Computed values

crystal & space group & system & method & remark & result \\
\hline
V_O + NH complex near the a-SiO$_2$/a-InGaZnO$_4$ interface & - & at a depth of 0.7 Å in amorphous InGaZnO$_4$ from interface 2 & TASK & one site in one model; a metastable level in HSE06; the glass itself may hold the carrier; the passivant doesn't stay bonded at the defect; the same calculation in HSE06 missed its lab check & Fermi level above the amorphous InGaZnO$_4$ VBM at which charge states +2 and +1 have equal formation energy 0.51 eV \\
amorphous HfO$_2$/amorphous Al$_2$O$_3$ heterostructure & - & O vacancy with added H (charge -1; 0.3 Å into the amorphous HfO2 from the interface; nearest its centre are H at 0.0 Å, Al at 1.6 Å and Hf at 2.0 Å) in a stack & PBEsol on HSE06 geometries & atoms' shifts narrowly missed their lab check; one small model of the interface; includes a wider rearrangement of the stack & defect-induced O 1s core-level binding energy shift (initial-state approximation, mean of 2 atoms at 2.7 Å from the defect centre) -0.10 eV; defect-induced initial-state O 1s core-level shift for one atom 3.0 Å from the defect center 0.11 eV; defect-induced initial-state O 1s core-level shift for one atom 3.1 Å from the defect center -0.24 eV; defect-induced initial-state O 1s core-level shift for one atom 3.2 Å from the defect center -0.23 eV; defect-induced initial-state Hf 4f core-level shift for one atom 3.3 Å from the defect center -0.08 eV; defect-induced initial-state Al 2p core-level shift for one atom 3.3 Å from the defect center -0.18 eV \\
4H-SiC & - & Mo on the Si site (Mo$_{\mathrm{Si}}$), polytype: 4H, site: Si (k), charge: -1, electron spin: 3/2, symmetry: ~Cs & PBEsol on HSE06 geometries & - & total spin population on the C atoms 0.61 electrons; total spin population on the Mo atoms 1.69 electrons; total spin population on the Si atoms 0.70 electrons \\
low quartz (SiO$_2$) & - & S-C pair (S$_{\mathrm{O}}$–C$_{\mathrm{O}}$), charge +1, spin 1/2, about C1 symmetry, nucleus: S with 1 C at 1.76 Å and 2 Si at 2.18 to 2.27 Å, part of the defect, 1.76 Å from the atom with the most spin & r²SCAN on HSE06 geometries & the isotropic part lacks core polarization & ³³S hfcc a$_{iso}$ 35.6 MHz; dipolar part T of the ³³S hyperfine tensor (A∥ = A$_{iso}$ + 2T) 9.04 MHz \\
monoclinic Hf$_{0.5}$Zr$_{0.5}$O$_2$, space group P21/c, with Ge on 6.25% and Ce on 6.25% of cation sites & - & σ = 0, single SQS configuration, Hf$_{14}$Zr$_{14}$Ge$_2$Ce$_2$O$_{64}$ & r²SCAN+rVV10 & - & Z*(Ge), mean 4.36 e; Z*(Hf), mean 5.19 e; Z*(Zr), mean 5.28 e; Z*(Ce), mean 5.49 e; Z*(O), mean -2.60 e \\
a-InGaZnO (In:Ga:Zn = 3:1:1) & - & In atom (bonded to 6 O; to 5 O without the defect; 2.91 Å from the defect) at interstitial H (charge -1; as a hydroxyl; nearest metals Zn at 2.4 Å, Zn at 2.7 Å, In at 2.7 Å, In at 2.9 Å and In at 2.9 Å) & LAK on r²SCAN geometries & such values missed their lab check, which had only other elements; a learned potential made the glass; metals trap two of the electrons, and in HSE06 such forms are almost never as stable as charge +1; includes a lasting rearrangement of the glass; the sign means little, as η is near 1 & indium-115 quadrupolar coupling C_Q -212 MHz \\
monoclinic HfO$_2$ & - & Pd on the Hf site (Pd$_{\mathrm{Hf}}$), charge +2, spin 1, about C1 symmetry, nucleus: Hf with 7 O at 2.02 to 2.28 Å, 4.11 Å from the atom with the most spin & PBEsol on HSE06 geometries & - & spin-up minus spin-down electron count in the atom's Voronoi cell -0.008 electrons \\
cubic diamond (C) & - & Mg-B pair (Mg$_{\mathrm{C}}$–B$_{\mathrm{C}}$), charge 0, spin 1/2, about Cs symmetry, nucleus: Mg with 11 C at 1.87 to 2.59 Å and 1 B at 1.88 Å, part of the defect, 1.92 Å from the atom with the most spin & PBEsol on HSE06 geometries & the isotropic part lacks core polarization & isotropic hyperfine constant a(²⁵Mg) 6.84 MHz; anisotropic ²⁵Mg hyperfine coupling constant b (A∥ = a + 2b) -4.86 MHz \\
a-Si$_3$N$_4$ with NH$_2$ and NH surface densities of 4.3 and 4.3 nm⁻² & - & band of the symmetric N-H stretch of weakly hydrogen-bonded NH2 bonded to Si (one mode per cell) at the reacting site before the step N-H* + SiMe3(NMe2) → N-SiMe3* + HNMe2, computational cell 1.2 nm² in area & rev-vdW-DF2 & not checked against measurements; one small patch, and a learned potential made the glass & per-cell infrared absorption intensity for light polarized normal to the surface 3.0 km/mol \\
Si(100)-(2×1), with one F on each dimer atom & - & C atom (in C2H5; bonded to 3 H and C) of reacted AlEt3 (split into C4H10AlF (with F from the slab, on F) and C2H5 (on Si)), coverage 0.85 per nm² & r²SCAN ΔSCF on r²SCAN+rVV10 geometries & not checked against measurements; other products may be lower & C 1s binding energy shift relative to C bonded to 3 H and C in gas-phase AlEt3 0.00 eV; ΔE$_i$ of the C 1s level w.r.t. C bonded to 3 H and C in gaseous AlEt3 1.48 eV; final-state (screening) contribution to the C 1s binding-energy shift relative to C bonded to 3 H and C in gaseous AlEt3 -1.48 eV \\
gas-phase dissociation IrCp(NCMe) → IrCp + MeCN & - & NCMe: acetonitrile & B2GP-PLYP-D3(BJ)//ωB97X-D3(BJ) & not checked against measurements & bond dissociation energy (BDE) at 0 K 3.26 eV \\
reactant complex of the gas-phase protolysis Ru(Me-amd)2(CO)2 + CH3OH → Ru(Me-amd)(CH3O)(CO)2 + HMe-amd & - & singlet; HMe-amd: N,N'-dimethylacetamidine, Me-amd: N,N'-dimethylacetamidinate & ωB97X-D3(BJ) & - & H–N distance (bond formed in the reaction) 2.03 Å; Mayer bond order of the H–N bond formed in the reaction 0.00 \\
unpassivated, adsorbate-free Ge(001) surface, 2×1 & - & reaction Ga(C2H5)3(g) → Ga(C2H5)2* + C2H5* (dissociative adsorption; the two halves go to the two atoms of one dimer) at whichever two nearby dimer atoms give the lowest path (bare Ge and bare Ge), slab model with a 2.56 nm² lateral cell & HSE06-D3(BJ)//r²SCAN+rVV10 & not checked against measurements & adsorption energy before reaction (negative if bound) -1.36 eV; ΔE$_{rxn}$ from the separated reactants to the product -2.50 eV; reaction energy relative to the separated reactants, product at the best site found -2.55 eV \\
amorphous Si2N2O with 1.7 NH2, 3.4 OH and 3.4 NH per nm² & - & etch step (*N)(*O)2Si(NH2) + HF(g) → (*O)2SiF(NH2) + *NH (HF breaking the Si-N back bond, with a neighbouring group of the surface as the proton's relay), at the Si that starts bonded to O at 1.63, O at 1.64, N at 1.71 and N at 1.72 Å, whose 1.72 Å bond breaks, 1.18 nm² cell & r²SCAN+rVV10 & its edge-sharing tetrahedra may be unusually reactive; one patch of a glass that a learned potential made; one site of one small amorphous model; the surface is metastable, as it has a lower form & calculated band gap of the thin slab with adsorbed products, including surface states 4.37 eV \\
Pmc2₁ MgZnO$_2$ with an Al-for-Mg substitution level of 3.12% (6.6×10²⁰ cm⁻³) & - & non-SOC calculation, ordered alloy host at its undoped r2SCAN lattice constants, periodic neutral impurity array & DFT (r2SCAN) & not checked against measurements & VBM shift upon doping, with host-core alignment -0.015 eV; spectral weight retained by the valence band edge 95 %; Al share of the VB edge 0.0 %; doping-induced conduction band edge shift (aligned at the host cores) -0.058 eV; retained spectral weight at the conduction band minimum (CBM) 99 %; Al-projected weight of the conduction-band edge 0.7 % \\
a-InGaZnO (In:Ga:Zn = 1:4:1) & - & O atom (bonded to 2 Ga and 1 Zn; 2.89 Å from the defect) at an O vacancy holding one H (charge -1; as H on metal; the missing O was bonded to 1 In, 1 Ga and 2 Zn; nearest metals Zn at 1.9 Å, Zn at 2.0 Å, Ga at 2.2 Å, In at 2.2 Å and Ga at 3.4 Å) & DFT (r2SCAN) & such values missed their lab check; a learned potential made the glass; metals trap two of the electrons, and in HSE06 such forms are almost never as stable as charge +1; includes a lasting rearrangement of the glass & nuclear quadrupole coupling constant C_Q of ¹⁷O 3.91 MHz; quadrupolar asymmetry parameter η$_Q$ 0.84 \\
borosilicate glass with an atomic ratio B:Si = 4:15 (modeled as Si$_{30}$B$_8$O$_{72}$) & - & one He atom, static structure, most stable location in one simulation box, center-to-nearest-atom distance in undisturbed glass: 3.21 Å, shortest contact: He···O 3.21 Å & r²SCAN+rVV10 & the glass is a bond-switching model & highest harmonic normal-mode frequency of the gas species with the glass network fixed 70 cm⁻¹ \\
a free-standing (0001) film of 6 cation layers cut from wurtzite (P63mc) AlN & - & 2×2 cell, with 1 × (OH⁻ added on the positive face and H⁺ added on the negative face) per 33 Å² cell & r²SCAN+rVV10 & not checked against measurements; it may have no barrier to the lower form; only metastable & bulk-referenced out-of-plane strain between cation planes 1 and 2 (labeled from the face with positive bound polarization charge) -1.4 %; bulk-referenced out-of-plane strain between cation planes 2 and 3 (labeled from the face with positive bound polarization charge) 4.4 %; bulk-referenced out-of-plane strain between cation planes 3 and 4 (labeled from the face with positive bound polarization charge) -6.5 %; bulk-referenced out-of-plane strain between cation planes 4 and 5 (labeled from the face with positive bound polarization charge) -4.2 %; bulk-referenced out-of-plane strain between cation planes 5 and 6 (labeled from the face with positive bound polarization charge) -8.0 % \\
a-InGaZnO (In:Ga:Zn = 5:1:6) & - & O atom (bonded to 2 In and 2 Zn; 2.77 Å from the defect) at interstitial H (charge +1; as a hydroxyl; nearest metals Ga at 2.6 Å, In at 2.7 Å, In at 2.8 Å, In at 2.9 Å and Zn at 3.3 Å) & HSE06 on r²SCAN geometries & such values missed their lab check; a learned potential made the glass & nuclear quadrupole coupling constant C_Q of ¹⁷O 5.95 MHz \\
OH-terminated anatase TiO$_2$(001) (4.7 terminal OH nm⁻²) & - & O atom (in C6H15O3Ti; bonded to C and Ti, and to Ti of the surface) of the adsorbed product of the step O-H* + Ti(OEt)4 → O-Ti(OEt)3* + EtOH, at a coverage of 0.78/nm² & HSE06 ΔSCF on r²SCAN+rVV10 geometries & not checked against measurements; the real surface's full reconstruction is left out; the product may have lower forms & core-level O 1s binding-energy shift (relative to O bonded to C and Ti in gaseous Ti(OEt)4) 0.51 eV \\
gas-phase reaction of dicarbonyl(cyclopentadienyl)ethylruthenium with HBr to form Ru(C$_2$H$_5$)Br(CO)$_2$ and cyclopentadiene & - & - & ωB97X-D3(BJ) & - & entropy of reaction at 298 K and 1 bar 40.6 J/(mol K); zero-point vibrational energy contribution to the heat of reaction 6.0 kJ mol⁻¹ \\
hexagonal La$_2$O$_3$ & No. 164 & Zr-N pair (Zr$_{\mathrm{La}}$–N$_{\mathrm{O}}$), charge -2, on the O site with 6 La at 2.73 Å, atom: O with 3 La at 2.40 to 2.56 Å and 1 Zr at 2.41 Å, 2.4 Å from the defect & PBEsol ΔSCF on r²SCAN geometries & such values missed their lab check & O 1s core-level shift relative to the same site in the perfect crystal -0.44 eV; O 1s core-level binding energy shift relative to the average over O sites in the perfect crystal -0.32 eV \\
reaction Ni(Me-amd)* → Ni(CH3NC(CH3)NCH2)* + H* on Al-terminated Ni2Al3(10-11) & - & Me-amd: N,N'-dimethylacetamidinate & harmonic transition-state theory on RPBE//rev-vdW-DF2 & the barrier may be too low, as DFT didn't follow the whole path & log10 k$_f$(200 °C) in s⁻¹ 6.3; log10 k$_f$(300 °C) in s⁻¹ 7.4; log10 k$_f$(400 °C) in s⁻¹ 8.3; base-10 logarithm of the per-site reverse rate constant in s⁻¹ at 300 °C and unit coverages 5.5 \\
a-GaZnO (Ga:Zn = 2:1) & - & Ga atom (bonded to 5 O at 1.83 to 2.18 Å), quenched, defect-free, sample ID 5 & r²SCAN with semicore states & such values missed their lab check; a learned potential made the glass; the sign means little, as η is near 1 & gallium-71 quadrupolar coupling C_Q 19.7 MHz \\